Calculated properties

Task: estimate the r2SCAN result for the (010) face of BaSbAs in P2₁/m (slab thickness = 4.3 Å).
Answer: workfunction 3.85 eV

Q: What does HSE06 give for the (010) surface of Co2Ge3 in C2/c (7.4 Å film)?
A: The workfunction is 4.51 eV.

Q: What does LDA give for the (10-10) face of CuBiS₂ in R-3m (slab thickness = 10.8 Å)?
A: The workfunction is 5.43 eV.

Task: estimate the r2SCAN result for the (11-20) surface of Ti4C3Bi in R-3m (4.7 Å film).
Answer: workfunction 3.89 eV

Q: What does MS-PBEl give for the (10-10) surface of YSc2Pd4In in R-3m (6.7 Å film)?
A: The workfunction is 3.28 eV.

Task: estimate the PBEsol result for the (100) face of YAu₂Ga₂ in P4/nmm (slab thickness = 4.3 Å) (remark: doubtful: the cells may differ in a second way, such as a distortion that only some of them made, so their differences needn't come from the stated change).
Answer: workfunction 4.16 eV

Q: What does MVS give for a (100) film of TiIrAl2 (about 8 Å thick)?
A: The workfunction is 4.38 eV.

Q: What does PBEsol give for the (11-20) surface of La2AuZnSi2 in P-6m2 (4.3 Å film)?
A: The workfunction is 3.48 eV.